DFT results

## Ge4RuP4 in P1
MS-PBEl results
remark: doubtful: it includes the strain energy of another functional's geometry
formation energy: -0.22 eV/atom

## FeCoPt6 in Fm-3m
r²SCAN results
formation energy: -0.21 eV/atom

## Zn<sub>2</sub>IrY<sub>3</sub>Mg<sub>3</sub> in P-62m, hexagonal
r2SCAN+SOC results
remark: doubtful: it includes the strain energy of another functional's geometry
formation energy: -0.41 eV/atom

## SnPb<sub>3</sub>S<sub>4</sub> in P2<sub>1</sub>/m, monoclinic
DFT-LDA results
remark: doubtful: it includes the strain energy of another functional's geometry
formation energy: -0.58 eV/atom

## PdTeI<sub>2</sub> in P2<sub>1</sub>/m, monoclinic, sheet, 1-layer slab
rev-vdW-DF2 results
formation energy: -0.40 eV/atom

## ZnPt<sub>2</sub>MgSr in I-4m2, tetragonal
PET-MAD-S 1.6 (machine-learned potential) results
formation energy: -0.83 eV/atom

## Ga5AlP4Sb2 in Cm
GGA-PBEsol results
formation energy: -0.24 eV/atom

## SnGeS<sub>4</sub> in I-4, tetragonal
MS1 results
formation energy: -0.36 eV/atom

## Ti<sub>10</sub>B<sub>3</sub>C<sub>3</sub>Si<sub>4</sub> in P2/m, monoclinic
vdW-DF-cx results
remark: doubtful: it includes the strain energy of another functional's geometry
formation energy: -0.72 eV/atom

## fluorite-type PtSn2 in Fm-3m
PET-OMAD-S (machine-learned potential) results
formation energy: -0.48 eV/atom

## Sn<sub>2</sub>NbZrTe<sub>2</sub>Se<sub>6</sub> in Pm, monoclinic
r2SCAN+D3(BJ) results
formation energy: -0.69 eV/atom

## BiScSe<sub>3</sub> in P2<sub>1</sub>/m, monoclinic
SevenNet-l3i5 (machine-learned potential) results
formation energy: -1.04 eV/atom

## Zr<sub>2</sub>HfCo<sub>6</sub>Si<sub>6</sub> in I4/mmm, tetragonal
r2SCAN+rVV10 results
formation energy: -0.75 eV/atom

## Al<sub>3</sub>CuPt<sub>4</sub> in Fmmm, orthorhombic
DFT-LDA results
remark: doubtful: it includes the strain energy of another functional's geometry
formation energy: -0.88 eV/atom

## HgLiRb<sub>2</sub>F<sub>6</sub> in Fm-3m, cubic
rev-vdW-DF2 results
remark: doubtful: it includes the strain energy of another functional's geometry
formation energy: -2.29 eV/atom

## TaMoS4 in Pmma, sheet, 1 layer
rVV10 results
formation energy: -0.96 eV/atom

## Pb<sub>4</sub>SeTe<sub>2</sub>S in Cmmm, orthorhombic
AM05 results
formation energy: -0.39 eV/atom

## Ga3AlPN2As in Pm
r²SCAN results
formation energy: -0.50 eV/atom

## NbTe<sub>5</sub> in Cmcm, orthorhombic, sheet, 1-layer slab
rVV10 results
formation energy: -0.05 eV/atom

## HfSnS4 in P21/m, sheet, 1 layer
GGA-PBEsol results
remark: doubtful: it includes the strain energy of another functional's geometry
formation energy: -1.05 eV/atom

## Pt2Pd7 in P-62m
HSE results
remark: doubtful: it includes the strain energy of another functional's geometry
formation energy: 0.04 eV/atom

## Ti<sub>4</sub>C<sub>3</sub>Bi in R-3m, rhombohedral
GGA-PBEsol results
formation energy: -0.76 eV/atom

## TaCuAgLiTe<sub>4</sub> in P222, orthorhombic
r²SCAN results
formation energy: -0.48 eV/atom

## HgMg<sub>7</sub>S<sub>2</sub>Te<sub>6</sub> in Pm, monoclinic
r²SCAN results
formation energy: -1.04 eV/atom